Computed values

AlNaRb₂O₃ (C2/m); r2SCAN shifted to the HSE06 gap; long-wavelength index of refraction 1.63; optical dielectric constant 2.67; real part of the complex refractive index at 589 nm 1.66; optical anisotropy Δn in the long-wavelength limit 0.019; Δn at 589 nm 0.021; Abbe number (νd) 42
C₁₃H₁₄Cl₂N₂Pb (P2₁/m); r2SCAN+rVV10 shifted to the HSE06 gap; long-wavelength index of refraction 1.83; optical dielectric constant 3.33; real part of the complex refractive index at 589 nm 1.87; optical anisotropy Δn in the long-wavelength limit 0.153; Δn at 589 nm 0.167; Abbe number (νd) 25
Y₂GdN₃ (P3̄m1); r2SCAN shifted to the HSE06 gap; long-wavelength index of refraction 3.01; optical dielectric constant 9.06; real part of the complex refractive index at 589 nm 3.02; optical anisotropy Δn in the long-wavelength limit 0.014; Δn at 589 nm 0.005; E_onset (direct absorption, α = 1/μm) 1.17 eV
VPbTl₂Cl₆ (P1̄); r2SCAN+U+rVV10 shifted to the HSE06 gap; long-wavelength index of refraction 2.01; optical dielectric constant 4.05; real part of the complex refractive index at 589 nm 2.08; optical anisotropy Δn in the long-wavelength limit 0.038; Δn at 589 nm 0.042; Abbe number (νd) 21
Ba2NpTiS6 (Fm-3m); r2SCAN+rVV10 shifted to the HSE06 gap; long-wavelength index of refraction 3.06; optical dielectric constant 9.34; real part of the complex refractive index at 589 nm 3.06; E_onset (direct absorption, α = 1/μm) 1.18 eV; theoretical onset energy in excess of the band gap Eg 0.06 eV; E_onset (direct absorption, α = 10/μm) 1.43 eV
Co₁₂Sr₁₈O₃₅ (P1); r2SCAN+U shifted to the HSE06 gap; long-wavelength index of refraction 2.10; optical dielectric constant 4.41; real part of the complex refractive index at 589 nm 2.23; optical anisotropy Δn in the long-wavelength limit 0.112; Δn at 589 nm 0.156; E_onset (direct absorption, α = 1/μm) 2.72 eV
V₂MgO₄ (P1); r2SCAN+U shifted to the HSE06 gap; long-wavelength index of refraction 2.09; optical dielectric constant 4.36; real part of the complex refractive index at 589 nm 2.19; optical anisotropy Δn in the long-wavelength limit 0.108; Δn at 589 nm 0.154; E_onset (direct absorption, α = 1/μm) 2.81 eV
calcium thiogallate (Fddd); r2SCAN shifted to the HSE06 gap; long-wavelength index of refraction 2.27; optical dielectric constant 5.15; real part of the complex refractive index at 589 nm 2.36; optical anisotropy Δn in the long-wavelength limit 0.144; Δn at 589 nm 0.165; Abbe number (νd) 21
K2Ag2TiS4 (P42/mcm); r2SCAN+rVV10 shifted to the HSE06 gap; long-wavelength index of refraction 2.24; optical dielectric constant 5.02; real part of the complex refractive index at 589 nm 2.39; optical anisotropy Δn in the long-wavelength limit 0.046; Δn at 589 nm 0.042; E_onset (direct absorption, α = 1/μm) 2.79 eV
In₃SCl₇ (P3m1); r2SCAN+rVV10 shifted to the HSE06 gap; long-wavelength index of refraction 1.93; optical dielectric constant 3.72; real part of the complex refractive index at 589 nm 1.98; optical anisotropy Δn in the long-wavelength limit 0.038; Δn at 589 nm 0.041; Abbe number (νd) 27
C4H16N2O8S2Zn (C2/m); r2SCAN+rVV10 shifted to the HSE06 gap; long-wavelength index of refraction 1.54; optical dielectric constant 2.36; real part of the complex refractive index at 589 nm 1.55; optical anisotropy Δn in the long-wavelength limit 0.014; Δn at 589 nm 0.014; Abbe number (νd) 81
gallium metaphosphate (Cc); r2SCAN shifted to the HSE06 gap; long-wavelength index of refraction 1.60; optical dielectric constant 2.55; real part of the complex refractive index at 589 nm 1.61; optical anisotropy Δn in the long-wavelength limit 0.017; Δn at 589 nm 0.017; Abbe number (νd) 83